DFT results

| Formula | Space group | Method | Result | measured |
|---|---|---|---|---|
| tetragonal Hf$_{2}$(BO$_{4}$)(PO$_{4}$) | No. 119 | HSE06 | theoretical direct gap E$_{g}$^dir 6.29 eV; theoretical E$_{gap}$ with SO coupling 5.80 eV | - |
| Sr9Pb3Cu6Sn6Sb2Se32 | R3 | r²SCAN | theoretical direct gap E$_{g}$^dir 0.73 eV | - |
| olivine-type Ca$_{2}$GeS$_{4}$ | - | HSE06 | theoretical direct gap E$_{g}$^dir 3.75 eV | - |
| rhombohedral Be$_{2}$AlCN | No. 160 | HSE06 | theoretical direct gap E$_{g}$^dir 3.76 eV | - |
| kesterite-type Cu$_{2}$ZnSiS$_{4}$ | - | HSE06 | theoretical direct gap E$_{g}$^dir 2.98 eV; D$_{calc}$ 3.95 g/cm3; energy relative to competing phases -26 meV atom⁻¹ | Cu2ZnSiS4 (orthorhombic wurtz-stannite, Pmn21): density 3.97 g/cm³ (calculated from X-ray cell); Cu2ZnSiS4 (wurtz-stannite, Pmn21): smallest direct gap 3.32 eV (300 K) |
| hexagonal NaNbO$_{2}$ | No. 194 | r2SCANh | theoretical direct gap E$_{g}$^dir 2.41 eV; theoretical E$_{gap}$ with SO coupling 2.28 eV; D$_{calc}$ 5.69 g/cm3; energy relative to competing phases -96 meV atom⁻¹ | - |
| CaMgAl4C4 | P-3m1 | HSE06 | theoretical direct gap E$_{g}$^dir 2.60 eV | - |
| tetragonal ZnPtO$_{2}$ | No. 131 | HSE06 | theoretical direct gap E$_{g}$^dir 2.31 eV | - |